Simulation summary

Within hybrid DFT (HSE06), hexagonal Li₁₀N₃Br (#187) is found to have an average volume per atom of 12.8 Å³ per atom.